Calculated properties

| Crystal | Functional | Remark | Segregation energy from its most stable site in bulk Ir (negative if bound) [eV] |
|---|---|---|---|
| Ru diffusion along the Σ3(111)[1-10] symmetric tilt GB in fcc Ir | GGA-PBEsol | the same calculation in r2SCAN missed its lab check; not relaxed in its magnetic state | -0.04 |